TiRhPtCu (space group Pmmm) was studied in r2SCAN, where its ρλ figure of merit along the worst transport axis equals 35.6 ×10⁻¹⁶ Ω m². Within r2SCAN, Hf2TiNi4Ge4 (space group Immm) is found to have a ρλ figure of merit along the worst transport axis of 52.5 ×10⁻¹⁶ Ω m². PtZn2Al6 (space group Immm) was studied in r2SCAN, where its ρλ figure of merit along the worst transport axis equals 18.0 ×10⁻¹⁶ Ω m². Within r2SCAN, PdGa6 (space group Cmcm) is found to have a ρλ figure of merit along the worst transport axis of 18.0 ×10⁻¹⁶ Ω m².